a Si dangling bond (backed by three Si) near the interface of HfO2 on Si(001), 0.6 Å into the Si from interface 1, the upper (001) face of Si against HfO2, total charge 0, reaction: Si• + H2 → Si-H + H by HISS (remark: one path at one site in one model; the same calculation in HSE06 missed its lab check) -> ΔE_rxn (separated reactants → separated products) 1.16 eV
SiO2 on strained Si0.75Ge0.25(110), lattice-matched in-plane to Si, Si dangling bond (backed by three Si, a centre of the Pb family) near the interface, 0.7 Å into the Si0.75Ge0.25 from interface 2, total charge 0, reaction: Si• + HF → Si-F + H by LC-ωPBE (remark: one path at one site in one model; not checked against measurements) -> ΔE_rxn (separated reactants → separated products) 0.44 eV
dangling-bond center P2O≡In• near the interface between Al2O3 and an In-terminated InP(001) substrate, 0.4 Å into the InP from interface 2, the lower cation-terminated (001) face of InP against Al2O3, total charge 0, reaction: In• + HCl → In-Cl + H by HSE06 hybrid DFT (remark: one path at one site in one model; the dangling bond's spin starts on another atom; may include a change elsewhere in the stack; not checked against measurements) -> ΔE_rxn (separated reactants → separated products) 0.88 eV
threefold-coordinated Si atom (C_3≡Si•) near the interface of SiO2 on polar 4H-SiC faces, 0.8 Å into the 4H-SiC from interface 1, the Si face, (0001), of 4H-SiC against SiO2, total charge 0, reaction: Si• + HCl → Si-Cl + H by r2SCAN+rVV10 (remark: one path at one site in one model; not checked against measurements) -> ΔE_rxn (separated reactants → separated products) 1.33 eV